First-principles data

InAl3P4 in R3m (+1.5% biaxial strain in the (10-10) plane) was studied in GGA-PBE, where its electron effective mass equals 0.36 m_e.

Within LDA, titanic chloride in P2/c (remark: doubtful) is found to have an electron effective mass of 3.42 m_e.

ordered Hg0.375Zn0.625S in P3m1 was studied in GLLB-SC, where its electron effective mass equals 0.14 m_e.

lithium metathioborate in R3m was studied in GGA-PBEsol, where its electron effective mass equals 0.44 m_e.

Within GGA-PBE, NbTaK2O6 in Pm (-1.5% biaxial strain in the (001) plane) (remark: doubtful) is found to have an electron effective mass of 0.39 m_e.

TaNbO5 in Pmm2 (+2% biaxial strain in the (001) plane, other dimensions held) was studied in GGA-PBEsol, where its electron effective mass equals 0.54 m_e.

Within GGA-PBE, Pb2NaO6I in Fm-3m is found to have an electron effective mass of 0.76 m_e.

A 2D form of gallium monosulfide was studied in r²SCAN, where its electron effective mass equals 0.51 m_e.

Within r2SCAN+D3(BJ), ordered InSe0.5S0.5 in P3m1 is found to have an electron effective mass of 0.16 m_e.

MgGe2ZrO5 in P3m1 (-0.75% biaxial strain in the (0001) plane) was studied in r²SCAN, where its electron effective mass equals 0.67 m_e.

Al3YLa2O9 in P-3m1 (+0.8% uniaxial strain along [11-20]) was studied in r²SCAN, where its electron effective mass equals 0.53 m_e.

Within GGA-PBEsol, lithium metaniobate in C2/m (remark: doubtful) is found to have an electron effective mass of 1.46 m_e.

Within GGA-PBE, GaAlCu2O4 in P-3m1 (-1% biaxial strain in the (0001) plane) is found to have an electron effective mass of 0.53 m_e.

ZnHg2Te3 in C2 was studied in GGA-PBEsol, where its electron effective mass equals 0.23 m_e.

A 2D form of GeBiSbTe4 was studied in GGA-PBEsol, where its electron effective mass equals 0.09 m_e.

ZnSnO3 in R-3 (on the lattice of ZnGeO3) was studied in LDA, where its electron effective mass equals 0.24 m_e.

ordered Sc0.25Al0.75N in Cm (+1% biaxial strain in the (100) plane) was studied in GLLB-SC, where its electron effective mass equals 0.33 m_e.

Within r²SCAN, GeSiO4 in P321 (-0.8% biaxial strain in the (0001) plane) is found to have an electron effective mass of 0.57 m_e.

ordered Hf0.75Zr0.25O2 in P1 (+1.5% shear strain between [010] and [001]) was studied in GGA-PBEsol, where its electron effective mass equals 1.34 m_e.

Within GGA-PBEsol, GaIn2P3 in P3m1 (+1.5% biaxial strain in the (0001) plane) is found to have an electron effective mass of 0.07 m_e.

potassium hexafluorobismuthate(V) in P4_2/mcm was studied in GGA-PBEsol, where its electron effective mass equals 1.33 m_e.

ordered Sc0.875In0.125N in P2/m (+3% biaxial strain in the (001) plane, other dimensions held) was studied in GGA-PBE, where its electron effective mass equals 0.29 m_e.

ZnMgSi2O6 in R3 was studied in GGA-PBEsol, where its electron effective mass equals 0.38 m_e.

Within GGA-PBE, Ge2SiN4 in Imma (-2% biaxial strain in the (001) plane) is found to have an electron effective mass of 0.39 m_e.